DFT results

trigonal CaCd2P2(0001)/trigonal BaMg2Sb2(0001) stack by r2SCAN+rVV10 with HSE06 band edges => valence band step from the substrate to the film -0.162 eV, conduction band step from the substrate to the film 0.290 eV
cubic La2Hf2O7(110)/cubic YNiBi(110) stack by r2SCAN+rVV10 with HSE06 band edges => valence band step from the substrate to the film -4.81 eV, conduction band step from the substrate to the film 0.871 eV
P-3m1 HfSe2(0001) on Fm-3m ZrO2(111), fit 2 by r2SCAN+rVV10 with HSE06 band edges => valence band step from the substrate to the film 2.31 eV, conduction band step from the substrate to the film -1.69 eV
hexagonal CuI(10-10)/rhombohedral Al2O3(0001) stack by r2SCAN+rVV10 with HSE06 band edges => valence band step from the substrate to the film 2.18 eV, conduction band step from the substrate to the film -3.42 eV
Fm-3m HoN(100) on I-4 Cu2ZnSnS4(001) by r2SCAN+rVV10 with HSE06 band edges (remark: 4f levels left out) => valence band step from the substrate to the film 0.294 eV, conduction band step from the substrate to the film -0.206 eV
monoclinic Lu2SiO5(11-1)/orthorhombic SrSi6N8(010) stack by r2SCAN+rVV10 with HSE06 band edges => valence band step from the substrate to the film -1.84 eV, conduction band step from the substrate to the film 0.237 eV
cubic Xe(110)/tetragonal AgInSe2(110) stack by r2SCAN+rVV10 with HSE06 band edges => valence band step from the substrate to the film -2.46 eV, conduction band step from the substrate to the film 3.63 eV
rhombohedral Sb2Te3(0001)/cubic InP(111)A stack, fit 2 by r2SCAN+rVV10 with HSE06 band edges => valence band step from the substrate to the film -0.225 eV, conduction band step from the substrate to the film -1.40 eV
I-42d CuBSe2(110) on R-3m Bi2Se3(0001) by r2SCAN+rVV10 with HSE06 band edges => valence band step from the substrate to the film 0.310 eV, conduction band step from the substrate to the film 2.43 eV
F-43m GaAs(111)B on P-3m1 CaCd2As2(0001) by r2SCAN+rVV10 with HSE06 band edges => valence band step from the substrate to the film 0.376 eV, conduction band step from the substrate to the film 0.777 eV
monoclinic AlNbO4(001)/cubic InP(100) stack by r2SCAN+rVV10 with HSE06 band edges => valence band step from the substrate to the film -4.11 eV, conduction band step from the substrate to the film -0.381 eV
cubic MgRh2O4(100)/tetragonal GeO2(110) stack by r2SCAN+rVV10 with HSE06 band edges => valence band step from the substrate to the film 1.58 eV, conduction band step from the substrate to the film 0.943 eV
tetragonal CuGaTe2(110)/orthorhombic CsS(011) stack by r2SCAN+rVV10 with HSE06 band edges => valence band step from the substrate to the film 0.296 eV, conduction band step from the substrate to the film -1.21 eV
tetragonal Zr3GeO8(103)/orthorhombic RuGa2(111) stack by r2SCAN+rVV10 with HSE06 band edges => valence band step from the substrate to the film -4.14 eV, conduction band step from the substrate to the film 0.982 eV
zinc-blende AlSb(100)/tetragonal Cu2CdSiTe4(001) stack by r2SCAN+rVV10 with HSE06 band edges => valence band step from the substrate to the film 0.877 eV, conduction band step from the substrate to the film 1.29 eV
cubic KCl(100)/chalcopyrite MgGeAs2(001) stack by r2SCAN+rVV10 with HSE06 band edges => valence band step from the substrate to the film -3.91 eV, conduction band step from the substrate to the film 1.17 eV
cubic LiCl(100)/orthorhombic Ba2ZnBi2(010) stack by r2SCAN+rVV10 with HSE06 band edges => valence band step from the substrate to the film -5.73 eV, conduction band step from the substrate to the film 2.14 eV
rhombohedral NaTlO2(10-14)/tetragonal SnO2(110) stack, fit 2 by r2SCAN+rVV10 with HSE06 band edges => valence band step from the substrate to the film 0.517 eV, conduction band step from the substrate to the film -0.509 eV
Fm-3m Rb2O(111) on P21/m Bi2In4S9(100) by r2SCAN+rVV10 with HSE06 band edges => valence band step from the substrate to the film 1.76 eV, conduction band step from the substrate to the film 2.21 eV
trigonal Te(10-10)/rhombohedral RbTbS2(10-14) stack by r2SCAN+rVV10 with HSE06 band edges (remark: 4f levels left out) => valence band step from the substrate to the film 1.14 eV, conduction band step from the substrate to the film -1.57 eV
tetragonal TeO2(100)/TiSi2-type RuAl2(101) stack, fit 2 by r2SCAN+rVV10 with HSE06 band edges => valence band step from the substrate to the film -2.82 eV, conduction band step from the substrate to the film 0.716 eV
cubic PbS(100)/anti-Ruddlesden-Popper Ca4P2O(001) stack by r2SCAN+rVV10 with HSE06 band edges => valence band step from the substrate to the film 0.768 eV, conduction band step from the substrate to the film -0.824 eV
cubic Li2Se(111)/rhombohedral RbSmO2(0001) stack by r2SCAN+rVV10 with HSE06 band edges (remark: 4f levels left out) => valence band step from the substrate to the film -1.84 eV, conduction band step from the substrate to the film -3.05 eV
hexagonal YCuO2(11-20)/orthorhombic SrH2(001) stack, fit 2 by r2SCAN+rVV10 with HSE06 band edges => valence band step from the substrate to the film 0.0168 eV, conduction band step from the substrate to the film -0.265 eV